DFT results

Calculations on Hf3N2O3 (Cmc21) with hybrid DFT (HSE06) yield a theoretical widest gap near the Fermi level of 4.570 eV and a theoretical gap between filled and empty levels of 4.570 eV.

With DFT (LDA), we obtain for the (010) surface of orthorhombic InNa5O4 (Pmmn) (3.8 Å thick) (remark: doubtful: it includes the strain energy of another functional's geometry) a surface energy of 0.87 J/m2.